{"compound": "CuFeP₂Sr₂", "space_group": "P-6m2", "method": "MS0", "remark": "not the ground state; doubtful: the cell isn't fully relaxed", "magnetization M [Bohr magnetons per atom]": 0.54}
{"compound": "CGe₂Mn₂Zr₂", "space_group": "I4/mmm", "method": "hybrid DFT (HSE06)", "magnetization M [Bohr magnetons per atom]": 0.94}
{"compound": "Al₂Co₂IrMn₂Pt", "space_group": "P-4m2", "method": "DFT (r2SCAN)", "magnetization M [Bohr magnetons per atom]": 1.15}
{"compound": "Co₆Pt₃Rh", "space_group": "P3m1", "method": "DFT (PBEsol)", "magnetization M [Bohr magnetons per atom]": 1.20}
{"compound": "FeMn₄Ni₄Pt", "space_group": "P4mm", "system": "+0.8% biaxial strain in the (001) plane", "method": "AM05", "magnetization M [Bohr magnetons per atom]": 1.95}
{"compound": "I₄MgV", "space_group": "C2/m", "system": "spins 120° spiral", "method": "LDA+U", "magnetization M [Bohr magnetons per atom]": 0.00}
{"compound": "AgCo₄", "space_group": "I4/m", "system": "+3% biaxial strain in the (001) plane", "method": "BLYP", "magnetization M [Bohr magnetons per atom]": 1.31}
{"compound": "MnBi2S4", "space_group": "C2/m", "system": "spins alternating (001) planes", "method": "DFT (PBEsol)", "magnetization M [Bohr magnetons per atom]": 0.00}
{"compound": "BaOsF6", "space_group": "R-3m", "method": "DFT (LDA)", "magnetization M [Bohr magnetons per atom]": 0.25}
{"compound": "C₂Mn₂Y", "space_group": "I4/mmm", "system": "spins alternating (110) planes", "method": "PBEsol+SOC", "magnetization M [Bohr magnetons per atom]": 0.00}
{"compound": "O₆RuTaTi", "space_group": "P4₂nm", "system": "-0.5% biaxial strain in the (001) plane", "method": "DFT (PBEsol)", "magnetization M [Bohr magnetons per atom]": 0.11}
{"compound": "Ni5Cu7", "space_group": "P3m1", "system": "at 4.5 GPa", "method": "SOGGA", "magnetization M [Bohr magnetons per atom]": 0.15}
{"compound": "RbCrSe2", "space_group": "C2/c", "method": "hybrid DFT (HSE06)", "magnetization M [Bohr magnetons per atom]": 0.00}
{"compound": "AuF₆Ni", "space_group": "R-3", "method": "DFT (PBEsol)", "magnetization M [Bohr magnetons per atom]": 0.13}
{"compound": "Cl₆Tc", "space_group": "P-31m", "method": "r²SCAN+rVV10", "magnetization M [Bohr magnetons per atom]": 0.14}
{"compound": "INdO", "space_group": "P4/nmm", "method": "rVV10", "magnetization M [Bohr magnetons per atom]": 1.00}